Calculated properties

We ran r²SCAN on Si at the Σ13 (431)[-111] symmetric tilt grain boundary in bcc W (substituting on the most compressed W site, one solute atom per 1.02 nm²) (remark: this method missed its lab check) and found that its solute binding energy relative to a substitutional site in bulk W, negative if bound is -0.18 eV.